Simulation summary

Crystal, Symmetry, Functional, Remark, Formation energy from the elements [eV/atom]
Ba₂CaSrNb₂O₉, "P-3m1, No. 164", MACE-MPA-0 (machine-learned potential), -, -2.9
CuAu-ordered GaAs₀.₅Sb₀.₅, -, SCAN, -, -0.2
Mn₂OsSi, "Pmmm, No. 47", RPA@PBEsol, doubtful: it includes the strain energy of another functional's geometry, -0.2
LiLaTe₂, "R-3m, No. 166", PET-MAD-S 1.6 (machine-learned potential), -, -1.6
Zn₂Sn₂Bi₃As, "C2, No. 5", PET-MAD-S 1.6 (machine-learned potential), -, 0.0
TiPdPtGa, F-43m, DFT-LDA, -, -0.8
Al₆P₂AsSb₃, "P3m1, No. 156", r2SCAN+D3(BJ), doubtful: it includes the strain energy of another functional's geometry, -0.4
orthorhombic indium vanadate, -, r2SCAN meta-GGA, -, -2.3
MgZr₄Cu, "P4/mmm, No. 123", DFT-LDA, -, -0.1
sodium indate, "R3m, No. 160", RPA@r2SCAN, -, -1.9
Sc₂MoAlGa₂, "C2/m, No. 12", SCAN, doubtful: it includes the strain energy of another functional's geometry, -0.5
CsKPb₂O₃, "C2, No. 5", PBEsol+D3, -, -1.4